First-principles data

an extra Ir atom in borosilicate glass with four B to 15 Si, charge 0, mean over cells' lowest sites by DFT (r2SCAN) (remark: this method missed its lab check; the glass is a bond-switching model) => nearest-neighbor distance of Ir 1.88 Å
amorphous Sc2O3 with one added Ir atom, charge state 0, ground-state site in each structural model, averaged over models by DFT (r2SCAN) (remark: this method missed its lab check; a learned potential made the glass) => nearest-neighbor distance of Ir 1.98 Å